Calculated properties

Calculations on the (101̄0) face of UPtSn in P6̄2m (12.6-Å-thick slab) with GGA-PBEsol yield a surface energy γ of 1.38 J/m^2.
Calculations on a neutral I vacancy (4-fold site) in O₂I in P2₁/c (in the oxygen-rich limit, using a cell of 24 atoms) with PBEsol+D3(BJ) (remark: doubtful: it includes the strain energy of another functional's geometry) yield a defect formation energy of 1.84 eV.
With vdW-DF-C09, we obtain for a neutral O self-interstitial in Ba₆Bi₃O₂ in I4/mmm (33-atom cell, μi = μi(pure element)) (remark: doubtful: it includes the strain energy of another functional's geometry) a defect formation energy of -2.63 eV.
Calculations on the (11-20) surface of Mg3Pd in P63/mmc (6.9 Å film) with GGA-PBEsol yield a surface energy γ of 0.94 J/m^2.